First-principles data

r2SCAN+rVV10 run on bare (100) face of TiN, surface N atom (bonded to 5 Ti, and to Si of the adsorbate; 0.3 Å above the adsorbate-free surface's top heavy atom) beside intact adsorbed Si2Cl6, coverage 0.86 per nm² (remark: partly dissociated, with a bond stretched by over 18%) finished: shortest bond length N-Ti = 2.22 Å, longest bond length N-Ti = 2.40 Å, bond length N-Si (to the adsorbate) = 1.84 Å